Computed values

r2SCAN meta-GGA gives Al3Hf (space group I4/mmm) (D022 structure) (remark: not checked against measurements) a bulk ballistic G/A along [010] (T = 300 K) of 0.521 ×10¹⁵ S/m².
DFT (PBEsol) gives Ni (nickel) (space group Fm-3m, #225) (remark: not checked against measurements) a bulk ballistic G/A along [111] (T = 300 K) of 1.82 ×10¹⁵ S/m².
PBEsol on rescaled r2SCAN geometries gives TaN (tantalum mononitride) (space group Fm-3m, #225) (remark: not checked against measurements) a bulk ballistic G/A along [10-1] (T = 300 K) of 1.67 ×10¹⁵ S/m².
PBEsol on rescaled r2SCAN geometries gives W2N (ditungsten nitride) (space group I4_1/amd, #141) (remark: not checked against measurements) a bulk ballistic G/A along [100] (T = 300 K) of 0.917 ×10¹⁵ S/m².